PBEsol gives the (100) face of Sc<sub>6</sub>CN<sub>2</sub> (C2/m) (13.7 Å film) a density of states within about 0.2 eV of the Fermi level of 0.717 states/eV per atom.

r2SCAN gives InAuSb<sub>2</sub> (P3m1) a density of states within about 0.2 eV of the Fermi level of 0.541 states/eV per atom and a mean Fermi velocity of 6.417 10⁵ m/s.

r2SCAN+SOC predicts that the (110) face of MgYPdAu (F-43m) (4.8 Å film) has a density of states within about 0.2 eV of the Fermi level of 0.553 states/eV per atom.

LDA gives the (110) surface of TiNi4Al5 (P4/mmm) (8.0 Å film) a density of states within about 0.2 eV of the Fermi level of 0.586 states/eV per atom.

optB88-vdW predicts that TiIrAu (C2/m) has a density of states within about 0.2 eV of the Fermi level of 0.643 states/eV per atom.

r2SCAN predicts that the (100) surface of Pt7Ag4 (C2/m) (8.9 Å film) has a density of states within about 0.2 eV of the Fermi level of 0.856 states/eV per atom.

PBEsol predicts that the (101) surface of Sc2Pt2In (P4/mbm) (12.1 Å film) (remark: doubtful) has a density of states within about 0.2 eV of the Fermi level of 0.694 states/eV per atom.

PBEsol+U gives TmZnSn<sub>2</sub> (P4/nmm) a density of states within about 0.2 eV of the Fermi level of 0.447 states/eV per atom, a spin polarisation near the Fermi level of -5.30 % and a largest spin moment on one atom of 1.056 μB.